Computed values

## Co2NiGa3 (P4/mmm)
DFT-PBEsol results
incompressibility: 192 GPa